Simulation summary

crystal  symmetry  case  theory  remark  surface energy per unit area [J/m^2]
hexagonal AlZr  P6̄m2, no. 187  (112̄0)-oriented surface, film thickness 7.7 Å  EAM (force field)  -  1.32
trigonal AuNiPdSn  P3m1, no. 156  (112̄0)-oriented surface, film thickness 6.0 Å  DFT-r2SCAN  doubtful: it includes the strain energy of another functional's geometry  1.09
tetragonal ordered Mg₀.₅Zn₀.₅O  P4/mmm, no. 123  (1 1 0)-oriented surface, film thickness 6.3 Å  DFT-PBEsol  -  1.09
tetragonal YSc₂InN₄  I4̄m2, no. 119  (1 0 0)-oriented surface, film thickness 4.6 Å  PET-OMat-S (machine-learned potential)  -  0.83